Calculated properties

Within r²SCAN, a Ga atom (bonded to 5 O; 3.20 Å from the defect) at interstitial H (charge +1; as a hydroxyl; nearest metals In at 2.4 Å, Ga at 2.6 Å, In at 2.7 Å, In at 2.9 Å and Ga at 3.2 Å) in amorphous In-Ga oxide (In:Ga = 3:1) (remark: such values missed their lab check; a learned potential made the glass) is found to have a ⁷¹Ga NMR quadrupolar coupling parameter C_Q of 23.1 MHz and a η (EFG) of 0.81.
A Ga atom (bonded to 5 O and 1 H; to 6 O without the defect; 1.99 Å from the defect) at an O vacancy holding one H (charge +1; as H on metal; the missing O was bonded to 3 Ga; nearest metals Ga at 1.8 Å, Ga at 2.0 Å, Ga at 2.1 Å, Ga at 2.8 Å and Ga at 3.4 Å) in amorphous 1:4:1 indium-gallium-zinc oxide was studied in HSE06 on r²SCAN geometries (remark: such values missed their lab check; a learned potential made the glass), where its ⁷¹Ga NMR quadrupolar coupling parameter C_Q equals 17.0 MHz.
Within r²SCAN, a Ga atom (bonded to 4 O at 1.83 to 1.95 Å) in amorphous Ga-Zn oxide (Ga:Zn = 2:1) (defect-free, quenched sample 1) (remark: such values missed their lab check; a learned potential made the glass; the sign means little, as η is near 1) is found to have a ⁷¹Ga NMR quadrupolar coupling parameter C_Q of 20.2 MHz and a η (EFG) of 0.97.
Within HSE06 on r²SCAN geometries, a Ga atom (with a share of the trapped electrons; neighbours O at 1.85, 1.92 and 1.95 Å; nearest metal In at 2.62 Å; 2.16 Å from the defect) at an O vacancy holding one H (charge -1; as H on metal; the missing O was bonded to 1 In, 1 Ga and 2 Zn; nearest metals Zn at 1.8 Å, In at 2.0 Å, Ga at 2.2 Å, Zn at 2.3 Å and In at 3.4 Å) in amorphous InGaZnO4 cooled from the melt at 270 K/ps (remark: such values missed their lab check; a learned potential made the glass; it may ionize in a larger cell; metals trap two of the electrons, and in HSE06 such forms are almost never as stable as charge +1; includes a lasting rearrangement of the glass) is found to have a ⁷¹Ga NMR quadrupolar coupling parameter C_Q of 18.4 MHz and a η (EFG) of 0.64.
Within r²SCAN, a Ga atom (bonded to 4 O at 1.81 to 1.88 Å) in amorphous 1:3:2 indium-gallium-zinc oxide (quenched structure 5, no defects) (remark: such values missed their lab check; a learned potential made the glass) is found to have a ⁷¹Ga NMR quadrupolar coupling parameter C_Q of -18.4 MHz and a η (EFG) of 0.48.
Within HSE06 on r²SCAN geometries, a Ga atom (bonded to 4 O; to 5 O without the defect; 2.51 Å from the defect) at an O vacancy (charge +2; the missing O was bonded to 2 In, 1 Ga and 1 Zn; nearest metals Zn at 2.1 Å, In at 2.4 Å, Ga at 2.5 Å, In at 2.7 Å and Zn at 3.3 Å) in amorphous 3:1:1 indium-gallium-zinc oxide (remark: such values missed their lab check; a learned potential made the glass; includes a lasting rearrangement of the glass) is found to have a ⁷¹Ga NMR quadrupolar coupling parameter C_Q of 17.0 MHz.
A Ga atom (bonded to 4 O; 3.44 Å from the defect) at an O vacancy holding one H (charge -1; as H on metal; the missing O was bonded to 3 Ga; nearest metals Ga at 1.6 Å, Ga at 1.9 Å, Ga at 2.4 Å, Ga at 3.2 Å and Ga at 3.5 Å) in non-crystalline Ga2O3 was studied in LAK on r²SCAN geometries (remark: such values missed their lab check; a learned potential made the glass; metals trap two of the electrons, and in HSE06 such forms are almost never as stable as charge +1), where its ⁷¹Ga NMR quadrupolar coupling parameter C_Q equals 19.5 MHz.
A Ga atom (bonded to 4 O; 2.79 Å from the defect) at an O vacancy holding two H (charge 0; as two H on metals; the missing O was bonded to 2 In, 1 Ga and 1 Zn; nearest metals In at 2.1 Å, In at 2.1 Å, Ga at 2.3 Å, Zn at 2.8 Å and Ga at 3.3 Å) in amorphous 3:1:2 indium-gallium-zinc oxide was studied in LAK on r²SCAN geometries (remark: such values missed their lab check; a learned potential made the glass; includes a lasting rearrangement of the glass), where its ⁷¹Ga NMR quadrupolar coupling parameter C_Q equals -19.2 MHz.
Within LAK on r²SCAN geometries, a Ga atom (bonded to 5 O; 3.00 Å from the defect) at interstitial H (charge -1; as H on metal; nearest metals Ga at 1.7 Å, Zn at 1.8 Å, Zn at 2.7 Å, Ga at 3.0 Å and Ga at 3.1 Å) in amorphous In-Ga-Zn oxide (In:Ga:Zn = 2:2:1) (remark: such values missed their lab check; a learned potential made the glass; usually not the lowest form at this charge; the sign means little, as η is near 1) is found to have a ⁷¹Ga NMR quadrupolar coupling parameter C_Q of 14.4 MHz.
Within LAK on r²SCAN geometries, a Ga atom (bonded to 5 O; 3.59 Å from the defect) at interstitial H (charge +1; as a hydroxyl; nearest metals Ga at 2.5 Å, Zn at 2.6 Å, Ga at 2.8 Å, Ga at 3.4 Å and Zn at 3.5 Å) in amorphous Ga-Zn-O with Ga:Zn = 5:1 (remark: such values missed their lab check; a learned potential made the glass; includes a lasting rearrangement of the glass; the sign means little, as η is near 1) is found to have a ⁷¹Ga NMR quadrupolar coupling parameter C_Q of 19.5 MHz.
Within HSE06 on r²SCAN geometries, a Ga atom (bonded to 3 O and 1 H; to 4 O without the defect; 1.76 Å from the defect) at an O vacancy holding two H (charge +2; as one H on metal and a hydroxyl; the missing O was bonded to 2 Ga and 1 Zn; nearest metals Ga at 1.8 Å, Ga at 1.9 Å, Zn at 2.3 Å, Zn at 2.7 Å and Zn at 3.6 Å) in amorphous Ga-Zn-O with Ga:Zn = 1:2 (remark: such values missed their lab check; a learned potential made the glass) is found to have a ⁷¹Ga NMR quadrupolar coupling parameter C_Q of -34.8 MHz.
A Ga atom (bonded to 5 O; 2.37 Å from the defect) at interstitial H (charge +1; as a hydroxyl; nearest metals Ga at 2.4 Å, Ga at 2.7 Å, In at 2.7 Å, Zn at 2.8 Å and Ga at 2.9 Å) in amorphous In-Ga-Zn oxide (In:Ga:Zn = 2:3:1) was studied in r²SCAN (remark: such values missed their lab check; a learned potential made the glass), where its ⁷¹Ga NMR quadrupolar coupling parameter C_Q equals 14.8 MHz and its η (EFG) equals 0.62.